Computed values

compound	case	functional	remark	Arrhenius activation energy of the reaction from the adsorbed state (250 °C) [eV]	log10 of the rate constant of the reaction from the adsorbed state in s⁻¹ (250 °C)	log10 of the reverse rate constant in s⁻¹ (250 °C)	log10 of the reaction probability per collision (250 °C)
OH-terminated amorphous SiO2 (4.1 OH nm⁻²)	reaction C3H9Si* + H2O → C3H10OSi + H* at a full inhibitor layer of (dimethylamino)trimethylsilane (bound by SiMe3(NMe2) + H* → SiC3H9* + C2H7N; 2.8 per nm²), 10 Pa gas pressure, 1.45 nm² cell	transition-state theory on rev-vdW-DF2//r²SCAN+rVV10	r2SCAN+rVV10 missed its lab check on layers' densities and losses; one patch of a glass that a learned potential made; the slab has a lower form	1.59	-3.8	-1.2	-15.5